Computed values

ScGaAl(010) slab (No. 62), t$_{film}$ = 8.1 Å; r2SCAN; density of states within about 0.2 eV of the Fermi level: 0.575 states/eV per atom
Ti3TaSn2 (P-3m1), (10-10) surface, 8.1 Å film; vdW-DF-C09; computed band gap: 0.00 eV
YMnFeSi$_2$ (No. 119); r2SCAN+SOC; net moment: 0.58 μB/atom
CuSn4 (Ccce); PBEsol; energy of formation: -0.03 eV/atom
EuGa(001) slab (No. 12), t$_{film}$ = 10.5 Å; BEEF-vdW; work function: 3.04 eV
Zn$_2$GeSiN$_4$ (No. 6), neutral Zn monovacancy (4-fold site), 32-atom cell, chemical potentials of the pure elements; r2SCAN+rVV10+SOC; defect formation energy: 4.64 eV
HfPtNiZn (No. 216), neutral antisite Zn on the Pt sublattice, 32-atom cell, chemical potentials of the pure elements; MACE-MPA-0 (machine-learned potential); defect formation energy: 1.68 eV
LiAgCl$_2$ (No. 115), neutral Cl monovacancy, 32-atom cell, chemical potentials of the pure elements; r2SCAN; defect formation energy: 3.49 eV
CrFePd$_3$Pt$_3$ (No. 38); MS-PBEl; density of states within about 0.4 eV of the Fermi level: 0.939 states/eV per atom; spin polarisation near the Fermi level: 19.71 %; largest spin moment on one atom: 3.500 μB
Hf2Co4Ga3 (C2/m), (110) surface, 11.1 Å film; HSE06; net moment: 0.65 μB/atom
Cu2In2SiS6 (Cc), neutral Cu vacancy (site 1 of 2), 44-atom cell; PBEsol (remark: doubtful); net spin moment of the cell: 0.212 μB; largest spin moment on one atom: 0.029 μB
H$_2$VSeO$_5$ (No. 2); DSH; computed gap between filled and empty levels: 5.206 eV; largest spin moment on one atom: 0.893 μB
RuOs$_2$P$_{12}$ (No. 2); PBEsol; volume: 15.4 Å³/atom
VW2Ge3Si3 (I4mm); r2SCAN; lattice constant a: 3.242 Å; lattice constant c: 23.96 Å
Ag$_3$GaBi$_3$S$_8$ (No. 166), neutral interstitial O, supercell of 30 atoms; PBEsol; density of states within about 0.4 eV of the Fermi level: 0.270 states/eV per atom
AuBi2Te (R-3m), (11-20) surface, 6.3 Å film; r2SCAN; surface energy: 0.40 J/m2